First-principles data

- monoclinic Ca1 Ga4 O7 (#15), +1.5% uniaxial strain parallel to [010]: r2SCAN E_strained − E_unstrained 1.130 meV per atom, uniaxial normal stress (compression negative) 1.812 GPa
- tetragonal Mo1 Nb7 (#123), -1.5% isotropic strain within the (110) plane: PET-MAD-S 1.6 (machine-learned potential) E_strained − E_unstrained 3.119 meV per atom, ⟨σ∥⟩ (tension positive) -1.787 GPa